First-principles data

r2SCAN+rVV10 predicts that NaLaYb₂O₄ in I4/mmm has a density of 8.31 g/cm^3, an energy above the convex hull of competing phases of 98 meV atom⁻¹ and a cohesive energy per atom of 5.71 eV atom⁻¹.

r2SCAN+U gives KCrSn₂O₆ in P2/m an E_form of -2.03 eV atom⁻¹.